Simulation summary

crystal  space group  system  theory  remark  result  observed
ordered InAl0.5Ga0.5Se3  P1, No. 1  -  r2SCAN meta-GGA  -  mean electronic dielectric constant ε∞ 6.531; orientationally averaged refractive index in the long-wavelength limit 2.556  -
K2AuCuTe2  C2/m, No. 12  -  DFT-LDA  doubtful  mean electronic dielectric constant ε∞ 7.016; orientationally averaged refractive index in the long-wavelength limit 2.649  -
CaSn2Se3  Immm, No. 71  -  AM05  doubtful  mean electronic dielectric constant ε∞ 17.59; orientationally averaged refractive index in the long-wavelength limit 4.193  -
ordered Mg0.4Zn0.4Cd0.2S  Cm, No. 8  -  r2SCAN meta-GGA  -  mean electronic dielectric constant ε∞ 4.702; orientationally averaged refractive index in the long-wavelength limit 2.168  -
BaTiF6  R-3m  -1.2% uniaxial strain along [11-20]  DFT (PBEsol)  -  mean electronic dielectric constant ε∞ 2.703; orientationally averaged refractive index in the long-wavelength limit 1.644  -
Be3Zn3S5Se  P3m1  +2% biaxial strain in the (0001) plane  r²SCAN+D3(BJ)  -  mean electronic dielectric constant ε∞ 5.281; orientationally averaged refractive index in the long-wavelength limit 2.298; extraordinary minus ordinary refractive index 0.004  -
YTeF  Cmcm  -  r2SCAN meta-GGA  -  mean electronic dielectric constant ε∞ 5.791; orientationally averaged refractive index in the long-wavelength limit 2.406  -
CTAS (Ca3Al3Si2TaO14)  -  -  DFT (PBEsol)  -  mean electronic dielectric constant ε∞ 3.333; orientationally averaged refractive index in the long-wavelength limit 1.826; extraordinary minus ordinary refractive index 0.050  -
PbS  P21/m  at 3 GPa  r2SCAN meta-GGA  doubtful  mean electronic dielectric constant ε∞ 10.04; orientationally averaged refractive index in the long-wavelength limit 3.168  PbS (Fm-3m) at ambient pressure: electronic permittivity = 17.2 (298 K), refractive index = 4.01 (at 10000 nm)
K2CdSiTe4  I-42m, No. 121  -  r²SCAN+D4  -  mean electronic dielectric constant ε∞ 6.024; orientationally averaged refractive index in the long-wavelength limit 2.454  -
Ba2AuN  R-3m, No. 166  -  HLE16  -  mean electronic dielectric constant ε∞ 6.926; orientationally averaged refractive index in the long-wavelength limit 2.632  -
Rb2AgSb  Cmcm  -  DFT (PBEsol)  doubtful  mean electronic dielectric constant ε∞ 7.042; orientationally averaged refractive index in the long-wavelength limit 2.654  -